1. tetragonal Cr4V5Zn [P4/mmm], (101) surface plane, 5.7 Å film: r2SCAN+rVV10 γ_surf 3.42 J m-2
2. SrReF6 [Fm-3m], (110) surface, 9.2 Å film: r2SCAN+rVV10 E_vac − E_VBM 4.59 eV
3. hexagonal Hf2Ni12P7 [P-6], titanium-for-hafnium substitution (15-fold site), 1 in 4: AM05 (remark: doubtful: it includes the strain energy of another functional's geometry) substitution energy 0.48 eV
4. CoP2O7 [C2]: r2SCAN+rVV10 largest local magnetic moment (spin contribution) 3.293 μ_B
5. cubic F6HfMn [Fm-3m], yttrium-for-hafnium substitution, 1 in 4: r2SCAN+rVV10 cell spin magnetic moment 19 μ_B, largest local magnetic moment (spin contribution) 4.437 μ_B
6. tetragonal AlZn [P4/nmm], neutral antisite aluminum on the zinc sublattice, 32-atom cell, Al-rich: SevenNet-0 (machine-learned potential) formation energy E_f 0.07 eV
7. tetragonal Co4Ir3Pt [P4mm], (110) surface plane, 7.5 Å film: hybrid DFT (HSE06) work function Φ 4.86 eV
8. hexagonal Br3Np [P63/m], (0001) surface plane, 4.4 Å film: hybrid DFT (HSE06) computed E_gap 3.53 eV
9. Hf3ZrMn4Rh4Ge4 [P-43m]: DFT (r2SCAN) E_form -0.43 eV per atom
10. Mg2CdHgTe4 [P3m1], (11-20) surface, 4.6 Å film: hybrid DFT (HSE06) γ_surf 0.20 J m-2
11. monoclinic Ga2HgSe2Te2 [C2], neutral argon interstitial defect, 35-atom cell: DFT (PBEsol) computed largest E_g near the Fermi energy 0.628 eV, computed E_gap (HOMO-LUMO) 0.628 eV
12. tetragonal TiV3 [P4/nmm], (001) surface plane, 12.5 Å film: hybrid DFT (HSE06) work function Φ 3.31 eV
13. trigonal Br6CdCsSc [P312]: DFT (PBEsol) (remark: without LO-TO splitting) top zone-centre optical mode 253 cm^-1
14. NbS3-I: r2SCAN+D3(BJ) atomic volume 19.0 Å³/atom
15. tetragonal Ag2CuSnTe4 [I-42m]: DFT-LDA (remark: doubtful: it includes the strain energy of another functional's geometry) E_form 0.05 eV per atom
16. monoclinic BBa2Ge2Ir2 [C2/m], (010) surface plane, 4.3 Å film: DFT (r2SCAN) computed E_gap 0.00 eV
17. triclinic Ca2Mn2O2SSe [P1]: DFT (PBEsol) (remark: doubtful: it relaxed to a cell whose proportions differ from the given one's by over 8%) largest local magnetic moment (spin contribution) 3.495 μ_B
18. tetragonal AlAs4GaMgSn [I-4]: hybrid DFT (HSE06) θ_D^el 311.7 K
19. pyrite-type N2Si, nickel-for-silicon substitution, 1 in 16: r2SCAN+rVV10 computed largest E_g near the Fermi energy 3.486 eV, computed E_gap (HOMO-LUMO) 2.080 eV
20. orthorhombic CrF5 [Pbcm], manganese-for-chromium substitution, 1 in 4: M08-HX (remark: doubtful) computed largest E_g near the Fermi energy 5.653 eV
21. NiAs-type AlAs, sodium-for-aluminum substitution, 6.25% Na: PBEsol+D3(BJ) DOS near E_F (about ±0.4 eV) 0.336 states/eV per atom
22. orthorhombic AsLi2S2Se2Tl [Fmm2]: DFT (PBEsol) average nearest-neighbor distance for selenium atoms 2.345 angstrom
23. Zr4Cu4AlGa3 [P-43m]: MACE-MPA-0 (machine-learned potential) E_form -0.31 eV per atom
24. orthorhombic BeSe3Te2Zn4 [Imm2], aluminum-for-zinc substitution (site 2 of 4), 1 in 12: hybrid DFT (HSE06) substitution energy 1.63 eV